## BaRh₂In (P6₃/mmc)
r2SCAN+D3(BJ)-ATM results
heat of formation: -0.38 eV/atom

## NaBiHf₂O₆ (C2/m), neutral point defect v_O (3-fold site), 30-atom cell
HSE06 results
computed widest gap in the density of states around E_F: 2.450 eV
computed occupied-unoccupied gap: 2.450 eV